First-principles data

[DFT (PBEsol)] lone W adatom on the Cr-alloyed Mo(110) surface, with Cr in 25% of top-layer sites (remark: the added element's arrangement is assumed): shortest interatomic distance to Mo at the top of the lowest hopping barrier = 2.33 Å, adatom height at the transition state of the easiest hop, relative to the clean surface's outermost atom = 1.81 Å, Bader charge at the saddle point for the most favorable hop = -0.15 e, size of the adatom's Hirshfeld spin moment at the activated state of the easiest hop = 0.02 μB